Calculated properties

crystal & space group & system & method & calculated energy band gap [eV] \\
\hline
Y2In2S & R-3m & +2% biaxial strain in the (0001) plane & HSE & 0.00 \\